DFT results

Compound & Symmetry & Method & Remark & Result \\
\hline
K2Hg3Sn2S8 & Aea2 & HSEsol & - & formation energy -0.62 eV/atom \\
NaLiHSiB3O8 & P21/c & PBE0 & - & formation energy -2.45 eV/atom \\
B3 AlP & - & r2SCAN, at 300 K with vibrations & - & volume 20.7 Å³/atom \\
iseite (Mn2Mo3O8) & - & r2SCAN+U & in its own antiferromagnetic order & magnetic moment 0.00 μB/atom \\